First-principles data

S at the Σ5 (210)[001] symmetric tilt grain boundary in bcc W, 1.11 solute atoms per nm²
functional: RPBE
remark: the same calculation in r2SCAN missed its lab check
segregation energy from its most stable site in bulk W (negative if bound) (most stable site): -3.12 eV